formula & symmetry & case & method & remark & result \\
\hline
gaseous YCl3(C2H4) & - & name: trichloro(ethylene)yttrium & ωB97M-V without VV10//ωB97X-D3(BJ) & - & dipole moment 3.88 D \\
hydroxylated α-Al$_2$O$_3$ (0001) facet with bridge-bonded OH at a surface concentration of 15.3/nm² & - & C atom (in C8H10O2Ru; bonded to O and Ru; one of 2 alike) of the adsorbed product of the step Ru(dmbd)(CO)3 → Ru(dmbd)(CO)2* + CO (dmbd = 2,3-dimethylbutadiene), surface coverage 0.73 nm⁻² & PBEsol ΔSCF on r2SCAN+rVV10 geometries & not checked against measurements; the product may have lower forms & core-level C 1s binding-energy shift (relative to C bonded to O and Ru in gaseous Ru(dmbd)(CO)3) -1.56 eV \\
amorphous multicomponent oxide with In, Ga and Zn cations in a mole ratio of 3:1:1 & - & O atom (bonded to 2 In, 1 Ga and 1 Zn; 3.97 Å from the defect) at interstitial H (charge -1; as a hydroxyl; nearest metals In at 2.6 Å, In at 2.6 Å, In at 3.2 Å, Ga at 3.3 Å and Zn at 3.7 Å) & r2SCAN meta-GGA & not checked against measurements; a learned potential made the glass; metals trap two of the electrons, and in HSE06 such forms are almost never as stable as charge +1; without the cell's charged background, about 0.2 eV higher per unit of positive charge; with the core hole its sign may differ & O 1s binding energy shift in the initial-state approximation, relative to the O mean in the pristine film 0.09 eV; change in the atom's initial-state O 1s binding energy on introducing the defect -0.08 eV \\
amorphous In-Ga oxide (In:Ga = 1:2) & - & O atom (bonded to 2 In and 2 Ga; 3.81 Å from the defect) at an O vacancy (charge +2; the missing O was bonded to 4 In; nearest metals In at 2.0 Å, In at 2.2 Å, In at 2.5 Å, Ga at 3.2 Å and In at 3.5 Å) & r2SCAN meta-GGA & not checked against measurements; a learned potential made the glass; includes a lasting rearrangement of the glass; without the cell's charged background, about 0.2 eV higher per unit of positive charge; with the core hole its sign may differ & O 1s binding energy shift in the initial-state approximation, relative to the O mean in the pristine film 0.49 eV; change in the atom's initial-state O 1s binding energy on introducing the defect -0.16 eV \\
amorphous phase of AlN & - & one Ar atom, bottleneck of one cell, ring atoms: 5 Al and 5 N, center to nearest atom of unperturbed glass: 1.44 Å, shortest contact: 2.21 Å for Ar–Al & PBE0-D3(BJ) on r2SCAN+rVV10 geometries & not checked against measurements; a learned potential made the glass; bonds of the glass change; a lower path may be missing & permeation barrier (highest point on the lowest-barrier path through the glass, relative to the free gas) 7.80 eV; E$_{TS}$ − E$_{min}$ for diffusion (TS: highest point of the easiest path through the glass, min: lowest-energy site) 5.10 eV \\
the gas-phase dissociation SnEt3Cl → SnEt2Cl + C2H5 & - & - & r2SCAN-D4//ωB97X-D3(BJ) & not checked against measurements & bond strength (BDE, 0 K) 2.40 eV \\
isolated neutral Sb–La atom pair & - & spin treatment: unrestricted, state: lowest found & scalar-relativistic r2SCAN & - & twice the total spin projection (2S_z) at 0.8 Å 4; twice the total spin projection (2S_z) at 0.9 Å 6; twice the total spin projection (2S_z) at 1 Å 2; twice the total spin projection (2S_z) at 1.1 Å 2; twice the total spin projection (2S_z) at 1.2 Å 2; twice the total spin projection (2S_z) at 1.3 Å 2 \\
gallium zinc oxide (amorphous, 1 Ga per 2 Zn) & - & Zn atom (with a share of the trapped electrons; neighbours O at 2.08, 2.10, 2.14 and 2.20 Å; nearest metal Zn at 2.52 Å; 4.44 Å from the defect) at interstitial H (charge -1; as a hydroxyl; nearest metals Ga at 2.4 Å, Zn at 2.5 Å, Zn at 2.5 Å, Zn at 2.6 Å and Zn at 3.0 Å) & r2SCAN meta-GGA & not checked against measurements; a learned potential made the glass; it may ionize in a larger cell; metals trap two of the electrons, and in HSE06 such forms are almost never as stable as charge +1; without the cell's charged background, about 0.2 eV higher per unit of positive charge; with the core hole its sign may differ & Zn 1s binding energy shift in the initial-state approximation, relative to the Zn mean in the pristine film 0.24 eV; change in the atom's initial-state Zn 1s binding energy on introducing the defect 0.28 eV \\
F at the (210)[001] Σ5 STGB of bcc Mo & - & 1.13 solute atoms/nm² & r2SCAN meta-GGA & this method missed its lab check & min. E$_{seg}$, E(most stable segregation site) − E(most stable site in bulk Mo) -2.69 eV \\
zircon (ZrSiO$_4$) & - & Si vacancy, charge -3, spin 1/2, about Cs symmetry, nucleus: Zr with 8 O at 1.91 to 2.37 Å, 4.52 Å from the atom with the most spin & r2SCAN on HSE06 geometries & this charge is never the stable one & spin density integrated over the atom's Voronoi cell 0.002 electrons \\
Si$_3$Ge:Al (P-4m2, [Al] = 7.5×10²⁰ cm⁻³, 6.25% of Ge sites) & - & ordered alloy phase, periodic dopants in the neutral charge state, undoped r2SCAN lattice vectors, spin-orbit effects omitted & LAK on r2SCAN geometries & not checked against measurements & ΔE$_{VBM}$ (doped minus undoped, host cores aligned) 0.106 eV; Bloch character retained by the valence band edge 96 %; percentage contribution of aluminum to the valence band maximum (VBM) 2.5 %; ΔE$_C$ on doping (host-core aligned) 0.075 eV; retained spectral weight at the conduction band minimum (CBM) 96 %; percentage contribution of aluminum to the conduction band minimum (CBM) 1.2 % \\
Ge & Fd$\bar{3}$m & uniaxial strain ε$_{zz}$, z ⊥ (111), ε$_{xx}$ = ε$_{yy}$ = ε$_{xy}$ = 0 & RPBE & not checked against measurements & ideal strength under uniaxial strain (first maximum of the true stress) 10.7 GPa; nominal tensile strain at the stress maximum 16.5 % \\
B2 LiTl & - & geometry optimized at the r²SCAN level & r2SCAN meta-GGA & - & ρ₀λ product (constant mean free path approximation) 8.66 ×10⁻¹⁶ Ω m² \\
4H-SiC & - & defect pair of a Si-on-C antisite defect and interstitial C, 4H polytype, charge 0, on the C site with 4 Si at 1.89 Å, atom: C with 1 C at 1.49 Å and 3 Si at 1.77 to 1.86 Å, part of the defect & PBEsol ΔSCF on r2SCAN geometries & such values missed their lab check; less sure, as charge may have moved towards the hole & C 1s BE shift referenced to the mean over C sites in the pristine host -0.47 eV \\
the reaction Mo(OH)Cl2* → Mo(OH)Cl* + Cl* on Mo/N-terminated β-Mo2N(001) & - & - & RPBE//rev-vdW-DF2 & - & E$_a$ from the adsorbed reactant 0.03 eV \\
gas-phase reaction Y(iPr-amd)3 + H2O → Y(OH)(iPr-amd)2 + HiPr-amd & - & iPr-amd: N,N'-diisopropylacetamidinato & r2SCAN-D4//PBE0-D3(BJ) & not checked against measurements; the saddle lies below the separated products; the reactants first form a complex; the barrier from the reactants' complex may be much higher & ΔH‡ (298 K), one step, relative to separated reactants -59.8 kJ mol⁻¹ \\
first-order saddle point along the gas-phase silylation pathway from ZrF$_4$ + SiH$_4$ to Zr(SiH$_3$)F$_3$ + HF & - & singlet reaction channel & ωB97X-D3(BJ) & - & forming H–F bond length 1.06 Å; H–F Mayer bond order (forming bond) 0.60 \\
β-Ga$_2$O$_3$ & - & defect pair of a C-for-O substitution and the O vacancy, charge +1, spin 1/2, on the O site with 3 Ga at a mean 1.91 Å and the O site with 4 Ga at a mean 2.01 Å, about Cs symmetry, nucleus: C with 3 Ga at 1.91 to 1.94 Å, part of the defect and with the most spin & r2SCAN on HSE06 geometries & this charge is never the stable one; in a test radical the isotropic part was over 25% off the all-electron value & carbon-13 contact hyperfine coupling 192 MHz; anisotropic ¹³C HFC A$_{aniso}$ (A∥ = A$_{iso}$ + 2A_aniso) 70.5 MHz \\
Langmuir–Hinshelwood step Al(CH3)3F* + RuF4* → Al(CH3)2F* + Ru(CH3)F4* on Ru(0001) & - & - & optB88-vdW//rev-vdW-DF2 & the same calculation in rev-vdW-DF2 missed its lab check; a bond is so stretched that an adsorbate may be little more than its pieces; a pose with a barely broken bond is lower; the path may not begin at the reactant's pose; only an estimate, as no saddle converged; a reactant or product has no intact minimum; further bonds break past the saddle & activation barrier with respect to the separately adsorbed reactants 1.29 eV \\
transition state of the gas-phase reaction Hf(N(CH3)2)3Cp + cyclo[NHSiH2NHSiH2] → Hf(cyclo[NSiH2NHSiH2])(N(CH3)2)3 + CpH & - & singlet path; second reactant: a molecular model of a silazane ring of two Si; surface modeled: silicon nitride & ωB97X-D3(BJ) & - & r_Hf–C (breaking bond) 2.95 Å; MBO of the breaking Hf–C bond 0.56; r_H–N (breaking bond) 1.38 Å; MBO of the breaking H–N bond 0.27; forming Hf–N bond length 2.17 Å; Hf–N Mayer bond order (forming bond) 0.65 \\
unsupported (11$\bar{2}$0) nanosheet of 6 cation layers taken from the wurtzite polymorph of ZnO (P6_3mc) & - & no adsorbates & r2SCAN+rVV10 & not checked against measurements & average metal–oxygen bond distance for surface O bonded to 3 cations 1.89 Å; average net atomic charge (Bader) of surface oxygen with 3 cation neighbors -1.21 e \\
surface reaction (CH3)2NNH2* → N(CH3)2* + NH2* on the N termination of ε-phase TaN(10-11) & - & - & rev-vdW-DF2 & - & breaking N–N bond length in the transition state 1.76 Å; imaginary frequency of the transition state (magnitude, rigid slab) 624 1/cm; net adsorbate charge at the transition state from Bader analysis -0.17 e; ΔZPE‡ (forward) -0.09 eV \\
F replacing O in amorphous Al$_2$O$_3$ between ruthenium (0001) electrodes & - & in the a-Al$_2$O$_3$ dielectric, 8.2 Å from the terminating plane of the electrode at interface 1, first shell of 3 Al, density per area 10.5×10¹³ cm⁻² & r2SCAN meta-GGA & one site in one model; includes another atom's leaving its site; includes a wider rearrangement of the stack; not checked against measurements & formation energy at the Fermi energy of the electrode, using F$_2$ and O$_2$ molecules as chemical potential references -2.59 eV \\
amorphous Ta2O5 with 4.7 OH per nm² & - & reaction O-H* + Ru(EtCp)2 → O-Ru(EtCp)* + EtCpH (Ru(EtCp)2 = bis(ethylcyclopentadienyl)ruthenium) at a full inhibitor layer of bis(dimethylamino)dimethylsilane (bound by SiMe2(NMe2)2 + H* → SiC4H12N* + C2H7N; 3.1 per nm²), 1.27 nm² cell & ωB97M-V//r2SCAN+rVV10 & not checked against measurements; from a constrained structure, not a true saddle; one patch of a glass that a learned potential made; the slab has a lower form & apparent activation energy relative to the separated reactants 5.69 eV; activation barrier relative to the adsorbed state 6.44 eV; ΔE$_{TS}$, inhibited minus uninhibited surface, each at its best site 5.45 eV \\
removal of N$_2$ from gaseous Ru(CO)$_4$(N$_2$) to leave Ru(CO)$_4$ & - & - & ωB97M-V//ωB97X-D3(BJ) & not checked against measurements & bond strength (BDE, 0 K) 0.30 eV \\
reaction Si2H6* → 2 SiH3* on Ni/Si-terminated NiSi(111) precovered with 2.6 Si per nm² & - & simulation cell of 1.16 nm² in the surface plane & RPBE//rev-vdW-DF2 & the reactant is unbound in this method, so this means little & E$_a$ from the adsorbed reactant 1.07 eV \\
isolated neutral C–Br atom pair & - & lowest state found, E(AB) − E(A) − E(B) & scalar-relativistic Hartree-Fock & not checked against measurements & potential energy of interaction with the atoms 0.9 Å apart 66.49 eV; potential energy of interaction with the atoms 1 Å apart 39.99 eV; potential energy of interaction with the atoms 1.1 Å apart 23.19 eV; potential energy of interaction with the atoms 1.2 Å apart 12.76 eV; potential energy of interaction with the atoms 1.3 Å apart 6.396 eV; potential energy of interaction with the atoms 1.4 Å apart 2.592 eV \\
isolated neutral Xe–Ba atom pair & - & in the lowest electronic state located & scalar-relativistic r2SCAN & - & E(HOMO) at a distance of 0.8 Å -4.48 eV; E(HOMO) at a distance of 0.9 Å -3.57 eV; E(HOMO) at a distance of 1 Å -2.92 eV; E(HOMO) at a distance of 1.1 Å -1.95 eV; E(HOMO) at a distance of 1.2 Å -1.86 eV; E(HOMO) at a distance of 1.3 Å -1.68 eV \\
bare tungsten(110) & - & bis(cyclopentadienyl)dimethylhafnium adsorbed on a full inhibitor layer of aniline (bound by aniline → C6H6N* + ½ H2; 2.0 per nm²), less one molecule per cell,, lateral cell area: 1.48 nm² & transition-state theory on optB88-vdW//r2SCAN+rVV10 & not checked against measurements; with estimated vibrations & activation energy for molecular desorption from the Arrhenius equation at 250 °C 1.58 eV; 150 °C rate constant for desorption as the intact molecule, as log10(k/s⁻¹) 1.5; 250 °C rate constant for desorption as the intact molecule, as log10(k/s⁻¹) 5.1; 350 °C rate constant for desorption as the intact molecule, as log10(k/s⁻¹) 7.5 \\
single Cu adatom on a free-standing pristine 1T-PtSe$_2$ monolayer & - & initial adsorption site, periodic layer of 48 atoms per supercell & HSE06+rVV10 on r2SCAN+rVV10 geometries & the spin state depends on the k-mesh & highest occupied eigenvalue aligned to the electrostatic vacuum potential on the atom's side -5.09 eV; ε$_{LUMO}$ relative to E$_{vac}$ on the atom's side -4.47 eV \\
OH-terminated amorphous HfO$_2$ (6.7 OH nm⁻²) & - & tricarbonyl(trimethylenemethane)ruthenium adsorbed on a full inhibitor layer of aniline (bound by aniline + OH* → C6H6N* + H2O; 4.2 per nm²), less one molecule per cell,, lateral cell area: 1.19 nm² & r2SCAN+rVV10 & one patch of a glass that a learned potential made & shortest O–H distance between the molecule and the surface (O in the molecule, H in the surface) 2.14 Å; h(Ru) of the precursor above the uppermost heavy atom of the unperturbed layer -1.3 Å; total Bader charge of the adsorbed molecule -0.06 e \\
clean (111) surface of copper & - & C atom (in CH3Cl2Si; bonded to 3 H and Si) of reacted SiMeCl3 (split into CH3Cl2Si (on Cu) and Cl (on Cu)), surface coverage 1.14 nm⁻² & r2SCAN+rVV10 & other products may be lower & length of the C–H bond 1.09 Å; length of the C–Si bond 1.86 Å; height along the surface normal, measured from the adsorbate-free slab's topmost heavy atom 3.3 Å \\